DFT results

| Compound | Symmetry | Method | Remark | Formation energy referenced to the R3m phases of Bi2Sb2S3Te3 and Bi2Sb2S3Se3 [meV/atom] |
|---|---|---|---|---|
| Bi2Sb2S3TeSe2 | Pm | DFT (LDA) | doubtful: it includes the strain energy of another functional's geometry | 3.461 |